crystal  symmetry  functional  formation energy per atom [eV atom⁻¹]
Ba3CaPt  P41  r2SCAN meta-GGA  -0.42
Zr4InAl  C2/m  r2SCAN meta-GGA  -0.31